Calculated properties

| compound | symmetry | system | functional | remark | result |
|---|---|---|---|---|---|
| Sc2MgZn | P4/mmm | - | DFT-HSE06 | - | electronic density of states near the Fermi level (within about 0.2 eV) 0.641 states/eV per atom |
| YCdInO4 | R3m | - | DFT-PBEsol | - | ρ_calc 6.026 g/cm3; mean distance to the closest neighbouring atom 2.181 Å; unit cell dimension a 3.596 Å; lattice constant c 28.07 Å; average distance from the Y site to its 5 nearest neighbors 2.151 Å |
| Ga4N3P | P3m1 | - | DFT-HSE06 | without LO-TO splitting | top zone-centre optical mode 682 cm^-1 |
| GeSb2Se4 | R-3m | uniaxial strain ∥ [0001]: -2.25% | DFT-HSE06 | - | theoretical band gap 0.3 eV |
| HgCN2 | R-3m | - | DFT-PBEsol | - | effective mass of electrons 0.51 m_0 |
| AlBN2 | Pmn21 | -0.5% biaxial strain in the (001) plane | DFT-PBEsol | - | minimum optical phonon frequency ω_min at the Γ point (imaginary modes negative) 276.7 cm^-1; average lattice thermal conductivity at room temperature 84.75 W/mK; orientation-averaged phonon thermal conductivity at room temperature for isotopically pure material 86.82 W/mK |
| L12 Pd3Sn | Pm-3m | under biaxial strain of +1% in the (110) plane | rSCAN | - | strain energy Es 2.563 meV/atom; average in-plane stress (σxx + σyy)/2 (tensile > 0) 2.515 GPa |
| IrAg5 | Cmmm | - | DFT-r2SCAN | - | cell volume per atom 17 Å3/atom |
| InB3P4 | R3m | under 10 GPa | PET-OMAD-S (machine-learned potential) | - | cell volume per atom 13 Å3/atom |
| CaHg2Zn2Se5 | I-4m2 | - | DFT-r2SCAN | - | theoretical minimum direct energy gap 0.916 eV |
| Cd4Hg2S3TeSe2 | Cm | - | DFT-PBEsol | - | enthalpy of formation -0.4 eV per atom |
| RbAg2AuS2 | C2/m | under biaxial strain of +0.8% in the (010) plane | PET-OMat-S (machine-learned potential) | - | cell volume per atom 31 Å3/atom |
| AlB3P4 | R3m | - | DFT-r2SCAN | - | minimum optical phonon frequency ω_min at the Γ point (imaginary modes negative) 112.3 cm^-1 |
| MgScNS | P4/mmm | - | TASK | - | hole eff. mass (directional harmonic avg.) 0.391 m_0 |
| WSTe | P-6m2 | - | HSE06+D3(BJ) | - | minimum optical phonon frequency ω_min at the Γ point (imaginary modes negative) 35.24 cm^-1 |
| B5N2P2As | R3m | - | DFT-r2SCAN | without LO-TO splitting | top zone-centre optical mode 1111 cm^-1 |